First-principles data

HSE predicts that neutral nitrogen in an interstitial position (N_i) in Cu2RhSe4 (space group P2/m, #10) (simulation box of 28 atoms) has a density of electronic states g(E) within roughly 0.4 eV on either side of the Fermi level of 0.281 states/eV per atom. GGA-PBEsol gives a nickel atom occupying a platinum lattice site (NiPt) in Pt3In8Ga (space group Pm-3m, #221) (1 of 6 replaced) a substitution energy E_sub of 1.0 eV. r²SCAN gives Au7Ag2 (space group P-31m) a cell volume per atom of 17 Å3/atom. mBEEF gives a (10-11)-oriented slab of CoPt4 (thickness ≈ 7 Å, indexed as {733} in the underlying cubic cell) a magnetic moment per atom of 0.6 μB per atom.